DFT results

Formula; Space group; System; Method; E_form [eV]
ilmenite-type ZnSnO3; R-3; neutral O vacancy, under oxygen-rich conditions; r2SCAN; 4.13
BaBiO(BO3); Pnma; neutral O vacancy, site 4c at 0.42 0.25 0.58, O-rich; r2SCAN; 3.39
MgB9N; R-3m; neutral Mg vacancy, Mg-rich; r2SCAN; 3.00
C6H8CoO4; C2/c; neutral Co vacancy, under cobalt-rich conditions; r2SCAN+rVV10; 2.44
Mn3(PO4)2; P21/c; neutral O vacancy, 4e site (0.13, 0.71, 0.14), under O-rich conditions; r2SCAN+U; 4.84
Cu5Ag2; C2/m; neutral Ag vacancy, under silver-rich conditions; r2SCAN; 0.95
Ba2BiFeSe5; Pnma; neutral Ba vacancy, under barium-rich conditions; r2SCAN+rVV10; 7.22
KNOF2; Pnma; neutral F vacancy, under fluorine-rich conditions; r2SCAN; 2.85
ordered In0.5Al0.5As; R3m; neutral As vacancy, under As-rich growth conditions, 3a site at x = 0, y = 0, z = 0.62; r2SCAN+rVV10; 2.84
2H-YCuO2; P63/mmc; neutral O vacancy, O-rich; r2SCAN; 5.60
Ba4GaSbO8; Cmmm; neutral Sb vacancy, under antimony-rich conditions; r2SCAN; 9.85
Y4TiSi2O9F6; Cmcm; neutral Y vacancy, at (0.13, 0.21, 0.25), Wyckoff 8g, in the Y-rich regime; r2SCAN; 15.04
Cu3Mg2SbO6; R-3c; neutral Mg vacancy, under magnesium-rich conditions; r2SCAN; 6.43
CuGaTeSe; Cc; neutral Cu vacancy, under copper-rich conditions; r2SCAN+rVV10; 0.12
Co21Sn2B6; Fm-3m; neutral B vacancy, B-rich; r2SCAN; 1.67
rhombohedral LaGaO3; R-3c; neutral Ga vacancy, Ga-rich; r2SCAN; 9.07
sillenite-type Bi12TiO20; -; neutral Bi vacancy, under bismuth-rich conditions; r2SCAN; 5.41
In4SnS4; Pa-3; neutral Sn vacancy, Sn-rich; r2SCAN+rVV10; 3.48
SiAsTe3; R-3; neutral As vacancy, under arsenic-rich conditions; r2SCAN+rVV10; 0.89
ordered ZnSe0.75S0.25; R3m; neutral Se vacancy, under Se-rich growth conditions, 3a site at x = 0, y = 0, z = 0.56; r2SCAN; 3.77
HfGa2; I41/amd; neutral Hf vacancy, Hf-rich; r2SCAN; 1.95
ErRh3B; Pm-3m; neutral B vacancy, under boron-rich conditions; r2SCAN; 1.62
C-type Lu2O3; -; neutral Lu vacancy, Wyckoff position 24d at (0.28, 0, 0.25), in the Lu-rich limit; r2SCAN; 13.95
Cr23C6-type Co20Al3B6; -; neutral Co vacancy, Wyckoff site 32f, x = 0.38, y = 0.38, z = 0.38, Co-rich chemical potential; r2SCAN; 1.44